{"formula": "LuCuO₂", "sg": "R3̄m", "xc": "DFT-r2SCAN", "self-trapping energy of the hole polaron [eV]": 0.03, "ε_STH − ε_VBM [eV]": 0.55}
{"formula": "CaYAlSiO₆", "sg": "Pc", "xc": "DFT-r2SCAN", "self-trapping energy of the hole polaron [eV]": 0.51, "ε_STH − ε_VBM [eV]": 1.61}
{"formula": "alpha-zirconium tungstate", "xc": "DFT-r2SCAN", "self-trapping energy of the hole polaron [eV]": 1.04, "ε_STH − ε_VBM [eV]": 2.63}
{"formula": "BeWH₄CO₄", "sg": "P6₃mc", "xc": "r2SCAN+rVV10", "self-trapping energy of the hole polaron [eV]": 0.30, "ε_STH − ε_VBM [eV]": 0.90}